DFT results

Ni2AuSn2 in P3m1 / WC / DOS within ~0.2 eV of E$_{F}$: 0.416 states/eV per atom
Ti2Cu3 in I4/mmm, +0.5% biaxial strain in the (001) plane / HISS / DOS within ~0.2 eV of E$_{F}$: 0.364 states/eV per atom / spin polarization ratio near the Fermi energy: -12.86 %
Zr$_{2}$Au$_{4}$Mg$_{3}$ in C2/m, fixed Zr$_{2}$Au$_{4}$Zn$_{3}$ cell / r2SCAN+SOC / DOS within ~0.2 eV of E$_{F}$: 0.508 states/eV per atom
Hf$_{2}$Ir$_{3}$CuSi$_{4}$ in P$\bar{4}$m2 / HSE06 / DOS within ~0.2 eV of E$_{F}$: 0.336 states/eV per atom